Compound  Symmetry  Case  Functional  Minimum As–N interatomic distance in charge state +1 [Å]  Displacement of As from the lattice site in charge state +1 [Å]  Minimum As–N interatomic distance in charge state -1 [Å]  Displacement of As from the lattice site in charge state -1 [Å]  Minimum As–N interatomic distance in charge state -3 [Å]  Displacement of As from the lattice site in charge state -3 [Å]
α-Si3N4  P31c  As on Si's site, on the 6c site with 4 N neighbours at a mean 1.74 Å  HSE06  1.77  0.01  1.88  1.48  1.91  1.73